BiOBr, freestanding sheet, constrained to the BiOCl lattice | SCAN | conduction band minimum below the vacuum level: 4.67 eV
Sb$_{2}$S$_{3}$, freestanding sheet, uniaxial strain ε$_{xx}$ = +1.6%, x ∥ shortest lattice vector | r2SCAN meta-GGA | conduction band minimum below the vacuum level: 4.22 eV